Simulation summary

In experiments on Ba2PbO4 (I4/mmm), the density is 7.34 g/cm³ (tetragonal).
Task: estimate the r²SCAN+rVV10 result for Ruddlesden-Popper Ba2PbO4 (I4/mmm).
Answer: ρ$_{calc}$ 7.39 g/cm3, E$_{hull}$ (compound itself excluded from the hull) -21 meV/atom and atomisation energy per atom 5.00 eV/atom

Q: What does r²SCAN+U give for MgVF$_5$ (C2/c)?
A: The ρ$_{calc}$ is 3.29 g/cm3 and the E$_{hull}$ (compound itself excluded from the hull) is 37 meV/atom.

Q: What does r2SCAN give for Ba$_2$CuO$_2$Se (P4/mmm)?
A: The ρ$_{calc}$ is 6.18 g/cm3, the E$_{hull}$ (compound itself excluded from the hull) is 18 meV/atom, the atomisation energy per atom is 4.72 eV/atom and the electronic density of states at the Fermi level N(E$_F$) is 0.14 per eV per atom.

Task: estimate the r2SCAN result for BaSc$_2$Si$_3$O$_{10}$ (P2$_1$/m).
Answer: ρ$_{calc}$ 3.93 g/cm3, E$_{hull}$ (compound itself excluded from the hull) -6 meV/atom and atomisation energy per atom 6.67 eV/atom

Task: estimate the r²SCAN+rVV10 result for Mg3Te2Se (Cc).
Answer: ρ$_{calc}$ 3.67 g/cm3, E$_{hull}$ (compound itself excluded from the hull) 18 meV/atom and atomisation energy per atom 3.35 eV/atom

Q: What does r2SCAN give for ScVMo (Imma)?
A: The ρ$_{calc}$ is 5.98 g/cm3, the E$_{hull}$ (compound itself excluded from the hull) is 143 meV/atom, the atomisation energy per atom is 4.72 eV/atom and the electronic density of states at the Fermi level N(E$_F$) is 1.02 per eV per atom.

Q: What does r²SCAN+rVV10 give for AsTe3 (R-3m)?
A: The ρ$_{calc}$ is 6.66 g/cm3, the E$_{hull}$ (compound itself excluded from the hull) is 97 meV/atom, the atomisation energy per atom is 2.53 eV/atom and the electronic density of states at the Fermi level N(E$_F$) is 0.52 per eV per atom.

Q: What does r²SCAN+rVV10 give for Ga$_2$SnTe (I$\bar{4}$2d)?
A: The ρ$_{calc}$ is 5.43 g/cm3, the E$_{hull}$ (compound itself excluded from the hull) is 41 meV/atom and the atomisation energy per atom is 3.18 eV/atom.